TaMo₂ (#65) by r2SCAN -> volume per atom 16.4 Å³/atom
CoMn (#156), +2.4% biaxial strain in the (10-10) plane by CHGNet 0.3.0 (machine-learned potential) -> volume per atom 10.9 Å³/atom